Computed values

r2SCAN run on Ti2VMoN2 (Imm2), uniaxially strained by -1% along [010] finished: lattice parameter along the a axis = 4.039 Å, lattice parameter b = 4.211 Å, unit cell dimension c = 8.384 Å, mass per unit volume = 6.304 g cm⁻³, mean nearest-neighbour (NN) spacing = 2.010 Å, shortest Ti nearest-neighbour distance = 2.019 Å